scalar-relativistic MP2 gives an isolated pair of neutral O and Ar atoms (lowest electronic state found, classical scattering by the repulsive part of the potential, by centre-of-mass energy) (remark: not checked against measurements) a σMT(E = 100 eV) of 2.04 Å², a σMT(E = 300 eV) of 1.21 Å², a σMT(E = 1000 eV) of 0.529 Å² and a σMT(E = 3000 eV) of 0.209 Å².
scalar-relativistic CCSD(T) predicts that an isolated pair of neutral H and Rb atoms (lowest electronic state found, classical scattering by the repulsive part of the potential, by centre-of-mass energy) (remark: not checked against measurements; less sure, as one determinant describes the pair poorly) has a σMT(E = 100 eV) of 1.08 Å², a σMT(E = 300 eV) of 0.457 Å², a σMT(E = 1000 eV) of 0.151 Å² and a σMT(E = 3000 eV) of 0.0479 Å².
scalar-relativistic LDA predicts that an isolated S⁰–Ni⁰ atom pair (lowest electronic state found, classical scattering, repulsive part of the potential, vs. center-of-mass energy) (remark: not checked against measurements) has a σMT(E = 100 eV) of 2.80 Å², a σMT(E = 300 eV) of 1.74 Å², a σMT(E = 1000 eV) of 0.916 Å² and a σMT(E = 3000 eV) of 0.432 Å².
scalar-relativistic LDA predicts that an isolated pair of neutral H and N atoms (lowest electronic state found, classical scattering by the repulsive part of the potential, by centre-of-mass energy) (remark: not checked against measurements) has a σMT(E = 100 eV) of 0.378 Å², a σMT(E = 300 eV) of 0.142 Å² and a σMT(E = 1000 eV) of 0.0333 Å².